A (11-20)-oriented surface of CuPt-ordered GaAlAs2 [R3m] (6.0 Å slab) was studied in PBEsol, where its theoretical electronic band gap equals 0.19 eV. Within PBE, the (11-20) surface of AlBN2 [P3m1] (7.1 Å film) is found to have a mean nearest-neighbor separation of 1.630 Å, an extent of the slab's atomic coordinates along the surface normal of 6.370 Å and a shortest nearest-neighbor distance of 1.415 Å.